Simulation summary

When a neutral Mn vacancy defect in Mn<sub>2</sub>RuC<sub>6</sub>N<sub>6</sub> (P-31m, no. 162) (30-atom supercell, referenced to the pure elements) is calculated with HSE, the defect formation energy is 4.89 eV.

When neutral interstitial Sb in Ga<sub>6</sub>AlAs<sub>6</sub>Sb (R3m, no. 160) (42-atom supercell, referenced to the pure elements) is calculated with OFR2 (remark: doubtful: it includes the strain energy of another functional's geometry), the defect formation energy is 3.94 eV.

We ran PET-OMat-S+D3(BJ) (machine-learned potential) on a neutral S vacancy defect (site 3 of 5) in HfTi<sub>4</sub>S<sub>10</sub> (P-3m1, no. 164) (45-atom supercell, referenced to the pure elements) and found that its defect formation energy is 2.17 eV.

When the neutral O interstitial in NiCu<sub>5</sub>In<sub>2</sub> (P4/mmm, no. 123) (32-atom supercell, referenced to the pure elements) is calculated with BEEF-vdW (remark: doubtful: it includes the strain energy of another functional's geometry), the defect formation energy is 0.08 eV.

We ran PET-OMAD-S (machine-learned potential) on a neutral Ag vacancy defect in Sc<sub>3</sub>Rh<sub>2</sub>Ag (P4/mmm, no. 123) (24-atom supercell, referenced to the pure elements) and found that its defect formation energy is 1.31 eV.

We ran GGA-PBEsol on a neutral O vacancy defect in Y<sub>2</sub>Sc<sub>4</sub>Ge<sub>3</sub>O<sub>2</sub> (I4/mmm, no. 139) (33-atom supercell, referenced to the pure elements) and found that its defect formation energy is 6.66 eV.

We ran DFT-LDA on neutral interstitial Ge in Si<sub>3</sub>CGe<sub>2</sub> (P3m1, no. 156) (24-atom supercell, referenced to the pure elements) (remark: doubtful: it includes the strain energy of another functional's geometry) and found that its defect formation energy is 0.13 eV.

We ran HSE on a neutral La vacancy defect in LaTiGe<sub>3</sub> (P6<sub>3</sub>/mmc, no. 194) (30-atom supercell, referenced to the pure elements) (remark: doubtful: it includes the strain energy of another functional's geometry) and found that its defect formation energy is 4.57 eV.

When a neutral S vacancy in TiSn3S6Se2 (R-3m) (24-atom cell, from the pure elements) is calculated with r²SCAN, the defect formation energy is 1.28 eV.

When a neutral At vacancy defect (site 1 of 4) in CdAt<sub>3</sub> (C2, no. 5) (Cd-rich limit, 32-atom supercell) is calculated with r2SCAN+D3(BJ) (remark: doubtful: it includes the strain energy of another functional's geometry), the defect formation energy is 1.64 eV.

We ran r2SCAN+D3(BJ)-ATM+SOC on the neutral C interstitial in Ca<sub>3</sub>Ag<sub>2</sub>Al<sub>7</sub> (R-3m, no. 166) (48-atom supercell, referenced to the pure elements) and found that its defect formation energy is 1.79 eV.

When a neutral In vacancy defect (site 1 of 5) in In<sub>5</sub>GaTeSe<sub>5</sub> (P3m1, no. 156) (36-atom supercell, referenced to the pure elements) is calculated with r2SCAN+rVV10 (remark: doubtful: it includes the strain energy of another functional's geometry), the defect formation energy is 2.10 eV.

We ran r²SCAN on a neutral Al vacancy defect in TiGaAl (I4<sub>1</sub>/amd, no. 141) (24-atom supercell, referenced to the pure elements) and found that its defect formation energy is 2.10 eV.

When a neutral Ta vacancy defect (next to 1 S and 5 Se) in Hf<sub>3</sub>Ta<sub>2</sub>S<sub>2</sub>Se<sub>8</sub> (Cm, no. 8) (30-atom supercell, referenced to the pure elements) is calculated with HSE06+D3(BJ) (remark: doubtful: it includes the strain energy of another functional's geometry), the defect formation energy is 3.90 eV.

When a neutral Ti-on-Si antisite in TiSiO4 (F-43m) (24-atom cell, from the pure elements) is calculated with GGA-PBEsol, the defect formation energy is -0.16 eV.

When the neutral O interstitial in Ti<sub>8</sub>PdSi<sub>2</sub>Sb<sub>4</sub> (C2, no. 5) (30-atom supercell, referenced to the pure elements) is calculated with r²SCAN, the defect formation energy is -2.79 eV.